Calculated properties

formula	symmetry	case	method	remark	result
Cr2WS2Se4	Cm	-	rVV10	-	calculated band gap Eg 0.54 eV
Ni4Bi2Sb2AsP3	P1	-	HSE	-	calculated band gap Eg 0.00 eV
WAs	I4_1md	-	r²SCAN+rVV10	-	density of states within about 0.2 eV of the Fermi energy 0.591 states/eV per atom; avg. Fermi velocity vF 4.295 10⁵ m/s
Cs2OsO2Cl4	I4/mmm	(100) face, 10.8 Å film	HSE	-	calculated minimum direct band gap 3.038 eV
MnPd14Ag	P4/mmm	neutral Vac_Pd (site 2 of 5), 32-atom cell	r²SCAN	-	density of states within about 0.4 eV of the Fermi energy 1.062 states/eV per atom; spin polarization around the Fermi energy -21.39 %; total spin magnetic moment of the cell 17.18 μB; max. atomic spin moment ms 4.330 μB
RhPtPd6	P4/mmm	Ag_Pd (next to 8 Pd, 2 Pt and 2 Rh), 1 in 24	BEEF-vdW	-	density of states within about 0.4 eV of the Fermi energy 1.601 states/eV per atom
ordered Zr0.25Ti0.75O2	P-4m2	neutral Vac_Ti (site 2 of 2), 48-atom cell	optPBE-vdW	doubtful: the moment doesn't fit the electron count, so bands are partly filled on this k-mesh	total spin magnetic moment of the cell 3.875 μB; max. atomic spin moment ms 0.666 μB
La3PSe2	C2/m	(010) surface, 6.4 Å film	HSE12s	doubtful	E_vac − EF 2.60 eV
La6NbO12	R-3	-	HSEsol+SOC	-	density of states within about 0.4 eV of the Fermi energy 0.612 states/eV per atom
CoTi2Ge2	P4/mbm	(100) face, 9.1 Å film	HSE	-	E_vac − EF 4.04 eV
NaInP	C2/m	Pb_P, 1 in 12	PET-MAD-S 1.6 (machine-learned potential)	-	substitution energy 1.22 eV
Cr2TiW2N5	P3m1	C_N (site 1 of 5), 1 in 20	SevenNet-l3i5 (machine-learned potential)	-	substitution energy 0.60 eV
CaBi2F8	I4/mmm	(101) surface, 10.0 Å film	r²SCAN	-	conduction band minimum below the vacuum level 3.23 eV
La3AuGa3Ge2	P-62m	-	PET-MAD-S 1.6 (machine-learned potential)	-	lowest zone-centre optic mode frequency (negative when imaginary) 10.90 cm^-1
La5NS4	I4/mmm	-	PET-OMat-S (machine-learned potential)	-	atomic volume 24.2 Å3/atom
Cs3TlCd2Ti2O8	P-4	-	MACE-MPA-0 (machine-learned potential)	-	atomic volume 20.8 Å3/atom
Ag5Cu3	C2/m	(100) face, 4.5 Å film	HSE	doubtful: it includes the strain energy of another functional's geometry	surface energy 1.04 J m⁻²
BaMnNiP2	I-4m2	-	GGA-PBEsol	-	single-crystal elastic constant C33 129.7 GPa; single-crystal elastic constant C44 56.21 GPa; isotropic Poisson ratio (VRH) 0.234; aggregate compressional wave velocity VP 5.482 km s⁻¹; transverse sound velocity vt of the polycrystalline aggregate 3.229 km s⁻¹; ΘD (elastic) 410.5 K
ZrTa2AlC2	P6_3/mmc	neutral O_i, 48-atom cell	r²SCAN	doubtful: the average over energy may be far from the value at the Fermi level itself, and can even change the other way	density of states within about 0.4 eV of the Fermi energy 0.264 states/eV per atom
ScPd14Ag	P4/mmm	-	LDA	-	density of states within about 0.4 eV of the Fermi energy 1.246 states/eV per atom
RhNi3Al4	P4/mmm	(110) face, 10.2 Å film	HSE	doubtful: it includes the strain energy of another functional's geometry	surface energy 1.83 J m⁻²
ordered MgSe0.8Te0.2	I4/m	-	PET-OMAD-S (machine-learned potential)	-	atomic volume 21.3 Å3/atom
Ti5Hf2C2N5	P-1	neutral Vac_N (next to 6 Ti), 28-atom cell, from the pure elements	GGA-PBEsol	-	defect formation enthalpy ΔHf 2.98 eV
SrGa6	P4/nbm	-	r²SCAN	doubtful	atomic volume 20.9 Å3/atom